Formula & Space group & Functional & Modulus of rigidity (G) [GPa] & Modulus of elasticity in tension [GPa] & measured \\
\hline
Ag6HgBr8 & Fm-3m & r2SCAN meta-GGA & 10 & 27 & - \\
Mg2Ir2Ge & Immm & GGA-PBEsol & 56 & 148 & - \\
Al₃Ir & P6₃/mmc, no. 194 & r2SCAN meta-GGA & 63 & 169 & - \\
α-Ti & P63/mmc & r2SCAN meta-GGA & 54 & 140 & shear modulus 43.8 GPa (293 K, isotropic aggregate), Young's modulus 103 GPa \\
rock-salt ScS & Fm-3m & GGA-PBEsol & 59 & 151 & - \\
Na4Cu3FeO8 & P-1 & r²SCAN+U & 53 & 132 & - \\
Zn₂GeS₄ & I4̄, no. 82 & r²SCAN+rVV10 & 32 & 80 & - \\
Cu₃PtHo₄ & Im3̄m, no. 229 & r2SCAN meta-GGA & 40 & 106 & - \\
LiCo(PO4)(OH) & P-1 & r²SCAN+U & 81 & 197 & - \\
SrGe₄O₉ & P321, no. 150 & r2SCAN meta-GGA & 44 & 114 & - \\
Sr8AuN4 & R-3m & r²SCAN+rVV10 & 17 & 44 & - \\
K₂Te & Fm3̄m, no. 225 & r²SCAN+rVV10 & 7 & 18 & - \\
La3Ga5GeO14 & P3 & r2SCAN meta-GGA & 50 & 135 & - \\
Na₂InTiP₃O₁₂ & Cc, no. 9 & r2SCAN meta-GGA & 47 & 123 & - \\
Ru2Zn3Sn2 & Pnma & r²SCAN+rVV10 & 70 & 180 & - \\
Ti4NbN4 & C2/m & r2SCAN meta-GGA & 134 & 339 & - \\